Computed values

- Ge4SeS3 (P-1), Ru on Ge's site, an ordered alloy, on the 2i site with 3 S neighbours at a mean 2.44 Å: HSE06 hybrid DFT r$_{min}$(Ru–S), charge state q = 0 2.36 Å, Ru off-site displacement, q = 0 0.94 Å, r$_{min}$(Ru–S), charge state q = -1 2.36 Å, Ru off-site displacement, q = -1 0.92 Å, r$_{min}$(Ru–S), charge state q = -2 2.36 Å, Ru off-site displacement, q = -2 0.95 Å